DFT results

DFT-PBEsol run on BaCaCdSb2(100) surface (space group Cmc21, No. 36), thickness t = 9.4 Å finished: surface energy = 0.72 J/m²
DFT-PBEsol run on Hf5MnFe4 (space group P4/mmm), (110) surface, 4.4 Å film finished: surface energy = 2.27 J/m²
MACE-MPA-0 (machine-learned potential) run on GaRh2V(100) surface (space group I4/mmm, No. 139), thickness t = 5.9 Å finished: surface energy = 1.91 J/m²
rMS-RPBEl run on AuCaNSr(001) surface (space group Cmcm, No. 63), thickness t = 9.8 Å (remark: doubtful: it includes the strain energy of another functional's geometry) finished: surface energy = 0.47 J/m²